First-principles data

Calculations on an unsupported 1.8-nm-thick nanosheet with (111) faces, made of Co (cobalt metal) (space group Fm-3m, cubic) (thickness of 9 atomic planes) with r2SCAN on rescaled PBEsol geometries (remark: a lower magnetic state may have been missed) yield a g(E_F), electronic density of states per atom at the Fermi level of 0.655 states/(eV atom).

With DFT (r2SCAN), we obtain for a Ga atom (neighbours O at 1.86, 1.88, 2.04 and 2.16 Å; H at 1.64 Å; nearest metal Ga at 3.08 Å; 1.64 Å from the defect) at an O vacancy holding two H (charge +2; as one H on metal and a hydroxyl; the missing O was bonded to 3 Ga; nearest metals Ga at 1.8 Å, Ga at 1.8 Å, Ga at 2.6 Å, Ga at 3.1 Å and Ga at 3.5 Å) in Ga2O3 (amorphous) (remark: not checked against measurements; a learned potential made the glass; without the cell's charged background, about 0.2 eV higher per unit of positive charge; with the core hole its sign may differ) an initial-state Ga 1s core-level binding energy shift relative to the Ga average in the defect-free film of 0.83 eV and an initial-state ΔBE(Ga 1s) vs. the same atom without the defect of 0.41 eV.

Calculations on the reaction O-H* + Hf(OtBu)4 → O-Hf(OtBu)3* + tBuOH (Hf(OtBu)4 = tetrakis(tert-butoxo)hafnium) at a full inhibitor layer of aniline (bound by aniline + OH* → C6H6N* + H2O; 4.2 per nm²) on a-HfO2 with an OH site density of 6.7 sites/nm² (lateral cell area: 1.19 nm²) with r2SCAN+rVV10 (remark: a surface atom is drawn up, over an unknown barrier; an unconfirmed saddle; one patch of a glass that a learned potential made) yield a d_short(H-O) of the reacting pairs at the TS of 1.20 Å, a longer reacting H-O distance at the transition state of 1.24 Å, a d_short(Hf-O) of the reacting pairs at the TS of 2.10 Å and a longer reacting Hf-O distance at the transition state of 2.49 Å.

With PBE0-D3(BJ), we obtain for gaseous GeCl3(NHMe) a magnitude of the dipole moment of 2.60 D, an E_HOMO of -7.83 eV, a computed E_gap (HOMO-LUMO) of 6.26 eV, a zero-point vibrational energy (ZPVE) of 154.6 kJ mol⁻¹, a standard absolute molar entropy, 298 K of 407 J/(mol K) and a harmonic vibrational frequency of the most intense IR band of 520 cm⁻¹.

With r2SCAN+rVV10, we obtain for the reaction Si-C + H2O → Si-OH + H-C of one molecule with one Si-C bond in amorphous SiC:H with a hydrogen content of 42 at.% (simulation cell Si40C44H60) (one site picked for a low TS, d(Si–C) = 1.9 Å, CN(attacked Si) = 4 C, CN(leaving C) = 4 Si, ∠Si–C–Si = 86°, 121°, 122° to the bond) (remark: the glass is a bond-switching model) a ZPVE contribution to the reactant-complex energy (w.r.t. the infinitely separated molecule and glass) of 0.07 eV, a ZPE of the transition state minus that of the free gas and the empty glass of -0.05 eV and a ZPE(products) − ZPE(free reactant molecule) − ZPE(empty glass) of 0.10 eV.

With rev-vdW-DF2, we obtain for the reaction Ti(C2H5)Br3* → TiBr3* + C2H5* on Al-terminated Al3Ti(110) (remark: this method puts whole depositions too far uphill; the program warned about an electronic state) a ΔE of reaction with adsorbates at infinite separation of 0.24 eV.

Calculations on the ionizing collision of an electron with a free RuH molecule yielding Ru + H⁺ + 2e with B2GP-PLYP-D3(BJ)//ωB97X-D3(BJ) (remark: not checked against measurements; an atom's spin-orbit lowering may be too small) yield a 0 K thermochemical threshold energy of 16.10 eV.

With a mean-field microkinetic model on RPBE//rev-vdW-DF2 (worse than guessing on published processes), we obtain for thermal ALD of Ru on Ru(0001) from Ru(chd)(CO)3, then chd (doses: 10 Pa for 2 s then 100 Pa for 10 s, with 5 s purges, chd: 1,3-cyclohexadiene) (remark: this model missed its lab check; the model has no sink for the precursor's carbon, so any that stays limits growth; unlimited, CVD-like growth from an endless supply of gas, with solid C favoured) a net GPC (Ru, 100 °C) of 0.78 atoms/nm², a net GPC (Ru, 200 °C) of 67 atoms/nm², a net GPC (Ru, 300 °C) of 1300 atoms/nm² and a net GPC (Ru, 400 °C) of 460 atoms/nm².

Calculations on the gas-phase ion-pair formation e⁻ + SiH3(CF3) → SiH3⁺ + CF3⁻ + e⁻ with B2GP-PLYP-D3(BJ)//ωB97X-D3(BJ) (remark: not checked against measurements) yield a 0 K thermochemical threshold energy of 9.91 eV.

Calculations on the gas-phase EI fragmentation IF2 + e⁻ → [IF]⁺ + F + 2e⁻ with CCSD(T)//ωB97X-D3(BJ) (remark: not checked against measurements) yield a 0 K thermochemical threshold energy of 12.43 eV.

Calculations on a single gas-phase pair of neutral H and Ru atoms (lowest electronic state found, positive when Ru carries the partial positive charge) with scalar-relativistic r2SCAN yield a dipole moment with the atoms 0.6 Å apart of 0.50 D, a dipole moment with the atoms 0.7 Å apart of 0.58 D, a dipole moment with the atoms 0.8 Å apart of 0.70 D, a dipole moment with the atoms 0.9 Å apart of 0.85 D, a dipole moment with the atoms 1 Å apart of 1.02 D and a dipole moment with the atoms 1.1 Å apart of 1.20 D.

Calculations on monoclinic (P21/c) HfO2 with Mg on 3.12% of the cation sites and compensating vacancies on 1.56% of the O sites (clamped to the polar phase's (111) plane at +2% biaxial strain, in its own lowest orientation, one quasi-random Hf31MgO63 cell) with r2SCAN+rVV10 (remark: not checked against measurements) yield an energy relative to the polar orthorhombic Pca2_1 film of -13.6 meV per formula unit.